r2SCAN+rVV10 predicts that Ta2NbTe6 (space group C2/m) has a tellurium 5p occupation number per atom of 4.2 and a Te 5p-band center vs. EF (occupied states) of -3.00 eV.
DFT (r2SCAN) predicts that In6CuNiBa2 (space group R-3m) has a barium 5p occupation number per atom of 5.9, a Ba 5p-band center vs. EF (occupied states) of -14.28 eV, a nickel 3d occupation number per atom of 9.0, a Ni 3d-band center vs. EF (occupied states) of -2.05 eV, a copper 3d occupation number per atom of 9.7 and a Cu 3d-band center vs. EF (occupied states) of -3.35 eV.
DFT (r2SCAN) predicts that Pt2La2Ge (space group Immm) has a lanthanum 5d occupation number per atom of 2.1, a La 5d-band center vs. EF (occupied states) of -2.91 eV, a lanthanum 4f occupation number per atom of 0.2, a La 4f-band center vs. EF (occupied states) of -2.30 eV, a platinum 5d occupation number per atom of 8.9 and a Pt 5d-band center vs. EF (occupied states) of -3.72 eV.
r2SCAN+rVV10 predicts that NbLiNaCl6 (space group P-31c) has a niobium 4d occupation number per atom of 3.5, a chlorine 3p occupation number per atom of 5.5 and a band center ε_3p − E_VBM of occupied Cl states of -3.93 eV.
DFT (r2SCAN) gives Zn2AuHf2 (space group P4/mbm) a hafnium 5d occupation number per atom of 3.4, a Hf 5d-band center vs. EF (occupied states) of -1.96 eV, a gold 5d occupation number per atom of 9.6, an Au 5d-band center vs. EF (occupied states) of -5.05 eV, a zinc 3d occupation number per atom of 9.9 and a Zn 3d-band center vs. EF (occupied states) of -7.47 eV.
DFT (r2SCAN) gives Sn3Ni2 (space group P63/mmc) a nickel 3d occupation number per atom of 8.9, a Ni 3d-band center vs. EF (occupied states) of -2.09 eV, a tin 5s occupation number per atom of 1.5, a Sn 5s-band center vs. EF (occupied states) of -7.62 eV, a tin 5p occupation number per atom of 2.7 and a Sn 5p-band center vs. EF (occupied states) of -3.75 eV.
DFT (r2SCAN) gives Au2NiFe (space group P4mm) an iron 3d occupation number per atom of 6.6, a Fe 3d-band center vs. EF (occupied states) of -3.59 eV, a nickel 3d occupation number per atom of 8.9, a Ni 3d-band center vs. EF (occupied states) of -2.08 eV, a gold 5d occupation number per atom of 9.7 and an Au 5d-band center vs. EF (occupied states) of -4.69 eV.
DFT (r2SCAN) predicts that AuZrHfN (space group Cmcm) has a nitrogen 2p occupation number per atom of 4.1 and a N 2p-band center vs. EF (occupied states) of -5.44 eV.
DFT (r2SCAN) predicts that Y3BO6 (yttrium oxyborate) (space group Cmc21) has an yttrium 4d occupation number per atom of 1.2, a band center ε_4d − E_VBM of occupied Y states of -2.61 eV, a boron 2p occupation number per atom of 1.0, a band center ε_2p − E_VBM of occupied B states of -4.54 eV, an oxygen 2p occupation number per atom of 4.9 and a band center ε_2p − E_VBM of occupied O states of -2.18 eV.
r2SCAN+rVV10 gives KTe2F9 (space group P-1) a fluorine 2p occupation number per atom of 5.6 and a band center ε_2p − E_VBM of occupied F states of -2.98 eV.
DFT (r2SCAN) predicts that ZrBaSi2O7 (space group P21/c) has a barium 5p occupation number per atom of 5.9, a band center ε_5p − E_VBM of occupied Ba states of -10.14 eV, a zirconium 4d occupation number per atom of 1.7, a band center ε_4d − E_VBM of occupied Zr states of -3.15 eV, a silicon 3p occupation number per atom of 0.9 and a band center ε_3p − E_VBM of occupied Si states of -3.88 eV.
DFT (r2SCAN) predicts that Al2CoTa3N (space group Fd-3m) has a tantalum 5d occupation number per atom of 3.9, a Ta 5d-band center vs. EF (occupied states) of -3.05 eV, a cobalt 3d occupation number per atom of 7.9, a Co 3d-band center vs. EF (occupied states) of -2.10 eV, an aluminum 3p occupation number per atom of 2.4 and an Al 3p-band center vs. EF (occupied states) of -3.73 eV.
DFT (r2SCAN) gives SrCa2LaPt (space group P4/mmm) a lanthanum 5d occupation number per atom of 2.6, a La 5d-band center vs. EF (occupied states) of -1.58 eV, a lanthanum 4f occupation number per atom of 0.2, a La 4f-band center vs. EF (occupied states) of -2.41 eV, a platinum 5d occupation number per atom of 9.2 and a Pt 5d-band center vs. EF (occupied states) of -3.60 eV.
DFT (r2SCAN) gives NbBi12O20 (space group I23) a bismuth 6s occupation number per atom of 1.7, a Bi 6s-band center vs. EF (occupied states) of -11.21 eV, a bismuth 6p occupation number per atom of 1.4, a Bi 6p-band center vs. EF (occupied states) of -6.24 eV, a niobium 4d occupation number per atom of 2.7 and a Nb 4d-band center vs. EF (occupied states) of -6.58 eV.
r2SCAN+U predicts that VIn2O5 (space group Cmcm) has an indium 5s occupation number per atom of 0.5, a band center ε_5s − E_VBM of occupied In states of -5.87 eV, an indium 5p occupation number per atom of 0.7, a band center ε_5p − E_VBM of occupied In states of -4.20 eV, a vanadium 3d occupation number per atom of 2.9 and a band center ε_3d − E_VBM of occupied V states of -3.22 eV.
r2SCAN+rVV10 predicts that Re3Cs5S7 (space group Cm) has a cesium 5p occupation number per atom of 6.0, a band center ε_5p − E_VBM of occupied Cs states of -8.75 eV, a rhenium 5d occupation number per atom of 5.5, a band center ε_5d − E_VBM of occupied Re states of -3.29 eV, a sulfur 3p occupation number per atom of 4.8 and a band center ε_3p − E_VBM of occupied S states of -2.48 eV.